DFT results

Sr<sub>2</sub>Au<sub>2</sub>Ge<sub>3</sub> (#11), neutral Au self-interstitial, 28-atom cell
functional: optB88-vdW
near-Fermi-level density of states (DOS, window half-width ≈ 0.4 eV): 0.346 states/eV per atom

La<sub>3</sub>Cu (#62)
functional: r²SCAN+SOC
near-Fermi-level density of states (DOS, window half-width ≈ 0.4 eV): 1.175 states/eV per atom

YRh3P (I4mm), neutral P interstitial, 25-atom cell, from the pure elements
functional: MACE-MPA-0 (machine-learned potential)
energy of formation: 0.65 eV

MnAlGe (#62), neutral antisite Mn on the Ge sublattice, 24-atom cell
functional: MS1
remark: doubtful: the moment doesn't fit the electron count, so bands are partly filled on this k-mesh
total magnetization of the cell: 11.4 μB
maximum site-projected spin moment: 3.474 μB

TaIr<sub>5</sub> (100) (#65), 3.9 Å film
functional: r²SCAN+SOC
remark: doubtful: it includes the strain energy of another functional's geometry
γ<sub>surf</sub>: 3.25 J/m2

MgScCu2 (Fm-3m), (110) surface, 4.5 Å film
functional: r²SCAN+D3(BJ)
electron work function: 3.67 eV

Ni<sub>2</sub>AuInSb (11-20) (#156), 8.5 Å film
functional: DFT (r2SCAN)
electron work function: 4.60 eV

La3PtSi3 (P-1), neutral Kr interstitial, 28-atom cell
functional: SG4
near-Fermi-level density of states (DOS, window half-width ≈ 0.4 eV): 0.625 states/eV per atom

BaSrTiS4 (I4mm)
functional: M05
calculated band gap: 1.35 eV

RuCd2C6N6 (P-31m), Hg substituting for Cd, 1 in 6
functional: RS-DDH
calculated widest gap in the density of states around E<sub>F</sub>: 4.424 eV
calculated gap between the highest occupied and lowest unoccupied levels: 4.424 eV

HfNb<sub>2</sub>Al<sub>2</sub> (#127), Si dopant on an Al site, 1 in 12
functional: PET-MAD-S 1.6 (machine-learned potential)
substitution energy: -1.33 eV

Zr<sub>2</sub>PbO<sub>2</sub> (#139), neutral vacant Pb site, 25-atom cell, from the pure elements
functional: DFT (PBEsol)
energy of formation: 1.73 eV